Calculated properties

| crystal | space group | system | method | remark | ΔE_sub [eV] |
|---|---|---|---|---|---|
| dititanium trioxide (Ti2O3) | Immm, #71 | substitutional N on the O site (site 1 of 2), 1 in 27 | LDA | doubtful: it includes the strain energy of another functional's geometry | 1.93 |
| Nb4Mo3Cr | P4/mmm, #123 | substitutional vanadium on the Nb site (8-fold site), 1 in 16 | SevenNet-0 (machine-learned potential) | - | 0.55 |
| hexagonal Ga2S3 | P61 | B substituting for Ga (site 2 of 2), 1 in 12 | PBEsol | - | 0.99 |
| CdSn3Te4 | P4/mmm, #123 | substitutional Cu on the Sn site (site 1 of 2), 1 in 12 | MACE-MPA-0 (machine-learned potential) | - | 0.78 |
| Ba2Ag4SbAs3 | C222, #21 | substitutional Pb on the As site (5-fold site), 1 in 9 | LDA | doubtful: it includes the strain energy of another functional's geometry | 1.17 |
| Cs2Ba3Cu2Sb2S10 | P-1, #2 | substitutional Te on the S site (site 1 of 5), 1 in 20 | HSE06 | - | 0.69 |
| CuSbSnS4 | Imma, #74 | substitutional Hg on the Sb site, 1 in 4 | PBEsol | - | 0.40 |
| A15 Nb3Si | - | substitutional Au on the Si site, 1 in 8 | PBEsol | - | 1.14 |
| Cd2HgSSe2 | P3m1, #156 | substitutional Te on the Se site (next to 1 Cd and 3 Hg), 1 in 8 | r2SCAN+D3(BJ)-ATM | - | 0.36 |
| Sr2Pt4CuAl3 | P-4m2 | Li substituting for Cu, 1 in 4 | BLYP | doubtful: it includes the strain energy of another functional's geometry | -0.86 |
| Hf2AsP | R-3m, #166 | substitutional Zr on the Hf site, 1 in 32 | SOGGA | - | -0.30 |
| silver aluminium oxide (AgAlO2) | Pna21, #33 | substitutional In on the Ag site, 1 in 8 | HSE06 | - | -0.36 |
| Ir3PtGe4 | Pm, #6 | substitutional As on the Ge site (next to 4 Ir and 2 Pt), 1 in 16 | HSE06 | - | 0.00 |
| alpha-cristobalite germanium oxide | P41212, #92 | substitutional Sb on the Ge site, 1 in 8 | HSE06 | doubtful: it includes the strain energy of another functional's geometry | 2.68 |
| rock salt indium monoarsenide | Fm-3m, #225 | substitutional Ni on the In site, 1 in 16 | LDA | doubtful: it includes the strain energy of another functional's geometry | 0.21 |
| tantalum disulphide (TaS2) | R-3m, #166 | substitutional Cu on the Ta site, 1 in 8 | rVV10 | - | 2.98 |
| NbW2MoS8 | P1, #1 | substitutional Ta on the W site (site 1 of 2), 1 in 6 | PET-OMat-S (machine-learned potential) | doubtful: it includes the strain energy of another functional's geometry | -0.68 |
| InGa7Te2Se6 | P1 | Sb substituting for Te (next to 1 Ga and 2 In), 1 in 4 | r2SCAN+D3(BJ) | doubtful: it includes the strain energy of another functional's geometry | 1.24 |
| Nb3Se4 | P63/m, #176 | substitutional Pd on the Nb site, 1 in 12 | PET-OMat-S (machine-learned potential) | - | 1.62 |
| RuPS | P21/c | Te substituting for S, 1 in 12 | HSE06 | - | 1.67 |
| hexagonal perovskite Ba5Nb4O15 | - | substitutional In on the Nb site (3-fold site), 1 in 4 | r2SCAN | - | 8.83 |
| orpiment (diarsenic trisulfide) | P21/c, #14 | substitutional Bi on the As site (site 2 of 2), 1 in 16 | r2SCAN+D3(BJ)-ATM | doubtful: it includes the strain energy of another functional's geometry | -0.30 |
| Cr4CoGaS8 | F-43m | P substituting for S (next to 1 Co and 3 Cr), 1 in 32 | PBEsol | doubtful | -0.88 |
| Ca4Pd3Sb8 | P-4m2, #115 | substitutional Au on the Pd site (site 2 of 3), 1 in 6 | PBEsol | - | 0.56 |